Simulation summary

AM05 gives a (11-20)-oriented surface of BaMg<sub>2</sub>Au (R3m) (4.8 Å film) (remark: doubtful: it includes the strain energy of another functional's geometry) a surface formation energy of 0.73 J/m2. TM predicts that the (010) surface of Rb2AgTaS4 (Fddd) (16.9 Å film) (remark: doubtful: it includes the strain energy of another functional's geometry) has a surface formation energy of 0.25 J/m2. PBEsol gives a (010)-oriented surface of SrTa<sub>2</sub>O<sub>6</sub> (strontium metatantalate) (C2/m) (5.8 Å film) a surface formation energy of 0.96 J/m2. TM gives a (010)-oriented surface of ordered In<sub>0.5</sub>Al<sub>0.5</sub>Se (P-1) (15.1 Å film) (remark: doubtful: it includes the strain energy of another functional's geometry) a surface formation energy of 0.23 J/m2.